Within r²SCAN-D4/SMD//B3LYP-D4, the aqueous oxidation of the Si-H bond of Si(OH)F2-H by peracetic acid (3 further explicit waters, etchant at 1 mol/L, multistep oxidation) (remark: this method missed its lab check) is found to have a ΔG(separated reactants → reactant complex) at 25 °C of 18.0 kJ/mol, a ΔG_TS1 referenced to the separate reactants (Si–O bond making and H transfer, T = 25 °C) of 24.5 kJ/mol, a relative Gibbs energy of intermediate 1 (adduct, 25 °C, separated reactants = 0) of 22.7 kJ/mol, a relative Gibbs energy of the adduct INT2 (25 °C, separated reactants as zero) of 25.0 kJ/mol, a free energy of the Si–O bond-forming transition state TS3 relative to the isolated reactants at 25 °C of 47.8 kJ/mol and a relative Gibbs energy of intermediate 3 (adduct, 25 °C, separated reactants = 0) of 16.4 kJ/mol.
Within r²SCAN ΔSCF, an In atom (with a share of the trapped electrons; neighbours O at 2.09, 2.12 and 2.19 Å; nearest metal Zn at 2.65 Å; 1.49 Å from the defect) at an O vacancy (charge 0; the missing O was bonded to 1 In and 3 Zn; nearest metals In at 1.5 Å, Zn at 2.0 Å, Zn at 2.1 Å, Zn at 2.2 Å and Ga at 3.9 Å) in amorphous InGaZnO4 (remark: not checked against measurements; a learned potential made the glass) is found to have a core-electron binding energy shift ΔCEBE of In 3d from the In mean in the defect-free film of -0.27 eV.
F at the P position (F_P) in ZB indium monophosphide (neutral, F relaxed off-center, resembling a vacancy-interstitial pair) was studied in r²SCAN + T-matrix and Boltzmann transport (remark: this method missed its lab check; rough, as an atom is too loosely held to be harmonic), where its threshold defect concentration (10% decrease in lattice thermal conductivity κ_lat, 300 K) equals 6.4e+17 per cm³ and its threshold defect concentration (50% decrease in lattice thermal conductivity κ_lat, 300 K) equals 1.2e+19 per cm³.
Within transition-state theory on rev-vdW-DF2//r²SCAN+rVV10, the reaction O-H* + MoCl5 → O-MoCl4* + HCl at a full inhibitor layer of acetylacetone (enol) (bound by Hacac + OH* → C5H7O2* + H2O; 2.0 per nm²), less one molecule per cell, on a-TiO2 (4.1 OH/nm²) (1.46 nm² periodic slab, gas held at 10 Pa) (remark: not checked against measurements; one patch of a glass that a learned potential made; with estimated vibrations) is found to have a log10 of the site-normalised net rate (s⁻¹) at 250 °C, parallel reactions not considered of 4.1, a log10 of the site-normalised net rate (s⁻¹) at 400 °C, parallel reactions not considered of 4.1 and a log10 of the site-normalised net rate (s⁻¹) at 550 °C, parallel reactions not considered of 4.0.
The etch step (*O)Si(CH3)3 + HBr(g) → (*O)SiBr(CH3)2 + CH4(g) (HBr replacing CH3) on α-cristobalite SiO2(101) with mixed OSiMe3/OH termination (2.4 and 2.4 nm⁻², respectively) (cell area 1.63 nm²) was studied in ωB97M-V//r²SCAN+rVV10 (remark: r2SCAN+rVV10 missed its lab check on barriers), where its forward activation barrier starting from the adsorbed reactant equals 1.47 eV, its E_TS − E_separated reactants equals 1.13 eV, its reverse barrier from the adsorbed products equals 2.45 eV and its E_a,overall (largest rise from any state to a later one, incl. desorption) equals 1.47 eV.
GaN (gallium mononitride) (#186) (wurtzite phase, under uniaxial compressive stress in the [10-10] direction) was studied in HSE06 on r²SCAN geometries (remark: on a coarse k-mesh that may miss the band edges), where its bandgap at the r2SCAN peak stress equals 2.62 eV.
Within r²SCAN+rVV10, TaCl5 adsorbed on a full inhibitor layer of (dimethylamino)trimethylsilane (bound by SiMe3(NMe2) → SiC5H14N* + ½ H2; 2.0 per nm²) on bare Mo(110) (1.54 nm² cell) (remark: not checked against measurements) is found to have a molecular adsorption energy (negative if bound) of -1.14 eV.
the gas-phase reaction TiF4 + H2 → TiHF3 + HF was studied in r²SCAN-D4//PBE0-D3(BJ) (remark: not checked against measurements; the saddle lies below the separated products), where its one-step activation enthalpy at 298 K relative to the separated reactants equals 173.0 kJ/mol.